{"formula": "TlPTeO₅", "sg": "P1̄, #2", "xc": "hybrid DFT (HSE06)", "calculated minimum vertical gap between the valence and conduction bands [eV]": 4.84, "calculated electronic band gap E_g with SOC included [eV]": 4.58, "calculated SOC-corrected minimum direct gap [eV]": 4.77}
{"formula": "YZnInTe₃", "sg": "P2₁/m, #11", "xc": "hybrid DFT (HSE06)", "calculated minimum vertical gap between the valence and conduction bands [eV]": 1.20, "calculated electronic band gap E_g with SOC included [eV]": 1.03, "calculated SOC-corrected minimum direct gap [eV]": 1.11}